First-principles data

ordered Mg0.5Zn0.5Hf0.5Zr0.5 (#99) was studied in r2SCAN, where its density equals 7.330 g/cm³, its avg. NN distance r_NN equals 2.899 angstrom, its cell parameter a equals 3.184 angstrom, its lattice parameter c equals 8.031 angstrom and its mean distance between the zinc site and the 8 closest atoms equals 2.845 angstrom.